Calculated properties

Crystal  Symmetry  Functional  Remark  Enthalpy of mixing ΔH$_{mix}$ from the Cmcm end members Mg$_3$Ga and Cd$_3$Ga [meV/atom]
MgCd$_2$Ga  Cmcm, #63  DFT (LDA)  doubtful: it includes the strain energy of another functional's geometry  -62.56